Simulation summary

DFT-r2SCAN gives Mn$_7$As$_3$P in Amm2 a mean nearest-neighbour (NN) distance of arsenic for a coordination number of 8 of 2.532 Å.